Rb2TeSeS4 (P1, no. 1), uniaxially strained by +2.4% along [001] | DFT-HSE06 (remark: doubtful) | hole effective mass (harmonic mean over directions) 1.677 mₑ
intermetallic FeAl (Pnma, no. 62) | DFT-PBEsol | lattice parameter a 4.601 Å | lattice parameter b 4.184 Å | unit cell dimension c 5.144 Å | crystallographic density D_x 5.556 g/cc | average distance from each atom to its closest neighbor 2.510 Å | closest interatomic contact involving iron 2.510 Å [observed: FeAl (Pm-3m): density = 5.56 g/cm³]